With DFT-PBEsol, we obtain for the (11-20) surface of Ca2AuO2Br (R-3m) (7.5 Å film) a surface energy of 0.70 J/m2. Calculations on tetragonal Ti3FeRh2 (No. 123) with DFT-PBEsol yield a density of states within about 0.2 eV of the Fermi level of 0.912 states/eV per atom, a shear modulus (Hill average) of 67.00 GPa, a Young's modulus (Hill average) of 181.6 GPa, an elastic constant C11 of 343.5 GPa, an elastic constant C12 of 113.3 GPa and an elastic constant C13 of 172.5 GPa. With TASK, we obtain for the (0001) surface of hexagonal Pt3Sn (No. 194) (9.2 Å thin film) a density of states within about 0.2 eV of the Fermi level of 0.596 states/eV per atom. Calculations on tetragonal Sr2OPo (No. 129) with DFT-r2SCAN yield a computed smallest direct gap of 2.256 eV. With DFT-r2SCAN, we obtain for a neutral vacancy on the Zr sublattice (site 2 of 2) in rhombohedral Zr2Ti2CrN5 (No. 160) (40-atom host supercell) (remark: doubtful) a net spin moment of the cell of 10.27 μB. With SevenNet-l3i5 (machine-learned potential), we obtain for a neutral vacancy on the Fe sublattice (site 2 of 2) in hexagonal LaFe (No. 194) (in the iron-rich limit, using a cell of 32 atoms) (remark: doubtful: it relaxed to a cell whose proportions differ from the given one's by over 8%) a formation energy of 1.04 eV. Calculations on a neutral vacancy on the Zn sublattice (site 1 of 2) in orthorhombic ordered Cd0.125Hg0.5Zn0.375Te (No. 35) (32-atom host supercell, chemical potentials taken from the elemental phases) with DFT-r2SCAN (remark: doubtful) yield a formation energy of 2.12 eV. Calculations on the (100) surface of monoclinic CoNi4Al5 (No. 12) (11.7 Å thin film) with DFT-HSE06 yield a density of states within about 0.2 eV of the Fermi level of 0.360 states/eV per atom. With DFT-r2SCAN, we obtain for hexagonal Mg3Y3IrZn2 (No. 189) a lattice constant a of 7.247 Å, a lattice constant c of 4.388 Å, a density of 5.512 g/cm³, a mean distance to the nearest neighbour of 2.835 Å and a shortest distance between two atoms of 2.782 Å. With DFT-r2SCAN, we obtain for trigonal Zr2Ni3CuGa2 (No. 156) a density of states within about 0.2 eV of the Fermi level of 0.422 states/eV per atom. With DFT-HSE06, we obtain for the (100) surface of monoclinic ordered Si0.5Ge0.5 (No. 5) (12.3-Å-thick slab passivated with hydrogen) a computed band gap of 1.75 eV. Experimentally, Si0.5Ge0.5 (alloy, amorphous) has an optical gap of 1.43 eV (film, hydrogenated a-Si,Ge:H, about 50 at.% Ge, magnetron sputtered, Tauc plot). Calculations on a neutral vacancy on the Ge sublattice (next to 3 Ir) in hexagonal Mg4IrPdGe2 (No. 187) (32-atom host supercell, chemical potentials taken from the elemental phases) with SevenNet-l3i5 (machine-learned potential) yield a formation energy of 1.61 eV. Calculations on monoclinic Ga4AlBN4BiSb (No. 8) with vdW-DF3-opt2 (remark: doubtful: it includes the strain energy of another functional's geometry) yield a formation energy of -0.07 eV/atom. With optB88-vdW, we obtain for a Hf dopant on a Ti site in tetragonal TiCoNi2Al4 (No. 123) (1/4 substitution) a density of states within about 0.4 eV of the Fermi level of 0.570 states/eV per atom. Calculations on a Rh dopant on an Ir site (next to 6 Ga and 7 Ir) in monoclinic Ir2Ga (No. 10) (1/16 substitution) with r2SCAN+rVV10 yield a density of states within about 0.4 eV of the Fermi level of 0.516 states/eV per atom. Calculations on hexagonal dihafnium silicide (No. 189) with WC yield a computed band gap of 0.00 eV.